Ta5Ag3 (space group C2/m), +0.8% biaxial strain in the (010) plane by r2SCAN => volume 17.9 Å³/atom
Zr2Si (space group I4/mcm), +1.5% uniaxial strain along [001], other dimensions held by PBEsol => density of states within about 0.2 eV of the Fermi energy 0.585 states/eV per atom, E_strain 3.337 meV per atom, σ (uniaxial, tension positive) 3.534 GPa
NbMoTe4 (space group P-3m1), -1% biaxial strain in the (0001) plane by r2SCAN+rVV10 => volume 26.2 Å³/atom
CrNi2Al3 (space group P4/mmm), +2% biaxial strain in the (001) plane, other dimensions held by PBEsol+DMFT (remark: not the ground state) => maximum PM-phase persistent d-shell moment 2.813 Bohr magnetons, maximum equal-time d-shell moment 3.242 Bohr magnetons
MnGeSe4 (space group C2/m) by r2SCAN+rVV10 => calculated band gap 0.00 eV
Cu4Fe3Ni (space group P-4m2) by optB88-vdW => density of states within about 0.2 eV of the Fermi energy 0.685 states/eV per atom, spin polarization P close to the Fermi level -44.11 %, largest local magnetic moment (spin contribution) 2.562 Bohr magnetons
GaPd6Ca2 (space group C2/m), -1% [100] uniaxial strain by r2SCAN => first-shell Pd bond distance (max.) 3.194 Å, mean lateral strain ε_lat 0.344 %
Ba2HgAs2 (space group Cmc21), -2.4% biaxial strain in the (001) plane, other dimensions held by GW (G0W0 from r2SCAN) => calculated Eg (direct) 0.602 eV
In2NiAu3 (space group P3m1) by v2-sregTM => density of states within about 0.2 eV of the Fermi energy 0.410 states/eV per atom
Cr2VNb2N5 (space group P-1), C2/m order by r2SCAN => calculated band gap 0.00 eV
AuSrSeF (space group P4/nmm) by PET-MAD-S 1.6 (machine-learned potential) => minimum optical phonon frequency ω_min at the Γ point (imaginary modes negative) -69.03 cm-1
CdPb6STe6 (space group R3m), +1% equibiaxial strain in (0001) by r2SCAN => E_strain 1.273 meV per atom, direction-averaged in-plane stress σip (positive for tension) 0.647 GPa